First-principles data

Calculations on substitutional Sc at the Si site 3.0 Å below the Co/Si-terminated CoSi(100) surface with rev-vdW-DF2 yield a signed vertical distance of Sc above the clean slab's top atoms of -2.88 Å, a distance of Sc from the ideal lattice position of 0.11 Å, a shortest Sc–Co distance of 2.44 Å, a shortest Sc–Si distance of 2.70 Å, a Bader charge on Sc of 1.30 e and a maximum host-atom displacement of 0.29 Å.

With PBEsol, we obtain for P21/c Hf0.5Zr0.5O2 co-doped with 6.25% Gd and 3.12% Ge on the cation sublattice, charge-compensated by vacancies on 1.56% of O sites (zero external stress, random alloy modelled by one Zr15Hf14Gd2GeO63 SQS) (remark: not checked against measurements) a mean optical dielectric constant of 5.03.

Calculations on a gain peak (mostly the O-H stretch of hydrogen-bonded OH bonded to Si) in the infrared difference spectrum (after less before, reacting groups only, field normal to the surface, 20 cm-1 line width) of the step O-SiMe3* + WF6 → O-WF5* + SiMe3F (earlier: SiMe3(NMe2) binds at O-H and loses NMe2 as HNMe2) on (101) surface of α-cristobalite SiO2 with 4.9 Q³ silanols/nm² (supercell cross-section 1.6 nm²) with r2SCAN+rVV10 (remark: such values missed their lab check in r2SCAN+rVV10; the product may have lower forms) yield a vibrational frequency in the harmonic approximation of 3787 1/cm.

Calculations on interstitial O close to the a-Al2O3/(-201)-oriented β-Ga2O3 interface (4.2 Å into the β-Ga2O3 from interface 1, bonded to 2 O at charge +2, bonded to 3 Ga at charge -2) with r2SCAN (remark: one site in one model; its depth differs with its charge; the same calculation in HSE06 missed its lab check) yield an effective correlation energy U_eff at charge state 0 of 1.69 eV.